First-principles data

splitting of chemisorbed SiI2OCH3 into adsorbed SiIOCH3 and an iodine adatom on Si-terminated TaSi2(10-12) by r2SCAN+rVV10//rev-vdW-DF2 (remark: the same calculation in rev-vdW-DF2 missed its lab check) => Ea from the adsorbed reactant 0.21 eV
reaction Ru(acac)* → Ru(CH3C(O)CHC(CH2)O)* + H* on Ru(10-11), acac: acetylacetonate by rev-vdW-DF2 (remark: this method missed its lab check; close to its periodic image, so may depend on the cell's size; the barrier may be too low, as DFT didn't follow the whole path) => Ea from the adsorbed reactant 0.33 eV
elementary step IrO(CH2CHCHCH2)* + * → Ir(CH2CHCHCH2)* + O* on Ir(211) by rev-vdW-DF2 (remark: this method missed its lab check; the barrier may be far too high, as the path may not begin at the reactant's lowest pose) => Ea from the adsorbed reactant 0.68 eV
elementary step C2H6* + * → C2H5* + H* on Ni(111) by rev-vdW-DF2 (remark: this method missed its lab check) => Ea from the adsorbed reactant 0.72 eV, transition-state energy referenced to the vapor-phase reactant 0.48 eV